Within r2SCAN, from the optical spectrum, Pt1 Sr1 Zn1 in No. 62 is found to have a conduction-electron plasma energy of 4.22 eV.
Within HSE06, cubic perovskite CaTiO3 is found to have a heat of formation of -3.2 eV per atom. When CaTiO3 (Pnma) is measured, the formation enthalpy is -1660.6 kJ/mol (298 K).